First-principles data

[DFT-r2SCAN] C (space group Fd-3m), O on C's site next to Sn on C's site, charge +2 (remark: such values missed their lab check; one k-point can split like atoms by about 0.3 eV): initial-state C 1s BE shift vs. the perfect crystal (avg. of 3 atoms, 2.0 Å from defect center) = 3.93 eV, initial-state C 1s BE shift vs. the perfect crystal (avg. of 3 atoms, 2.4 Å from defect center) = 0.42 eV, initial-state C 1s BE shift vs. the perfect crystal (avg. of 6 atoms, 2.6 Å from defect center) = 2.02 eV, initial-state C 1s BE shift vs. the perfect crystal (avg. of 3 atoms, 3.1 Å from defect center) = 1.76 eV, C 1s XPS binding energy shift from the pristine host (initial-state approximation, one atom 3.4 Å away from the defect center) = 1.43 eV